DFT results

Crystal, System, Method, Remark, Result
clean m-ZrO2(-111), "Si atom (bonded to 3 H and Si) of intact adsorbed Si2H6, coverage 0.75 per nm²", r2SCAN+rVV10, "at best metastable, as a reacted form is lower", shortest Si–H bond length 1.49 Å; longest Si–H bond length 1.52 Å; interatomic distance between bonded Si atoms 2.40 Å; height above the topmost non-hydrogen atom of the adsorbate-free surface 2.0 Å
"hydroxylated monoclinic HfO2(-111), with 2.3 terminal OH and 2.3 bridging OH per nm²", "Si atom (bonded to 2 H and 2 N, and to O of the surface) of intact adsorbed SiH2(NMe2)2, coverage 0.76 per nm²", r2SCAN+rVV10, a bond of the surface opens, shortest Si–H bond length 1.57 Å; longest Si–H bond length 1.62 Å; shortest Si–N bond length 1.71 Å; longest Si–N bond length 1.82 Å; adsorbate–surface Si–O bond length 1.72 Å; height above the topmost non-hydrogen atom of the adsorbate-free surface 0.3 Å